DFT results

Compound	Space group	Case	Functional	Nuclear quadrupole coupling constant (NQCC) of gallium-69 [MHz]	Voronoi spin population of the atom [electrons]
wurtzite GaN	P63mc	Ag on Ga's site, charge 0, spin 1, about Cs symmetry, nucleus: Ga with 4 N at 1.93 to 1.95 Å, 1.93 Å from the atom with the most spin, mean of 2 alike	PBEsol on HSE06 geometries	5.83	0.001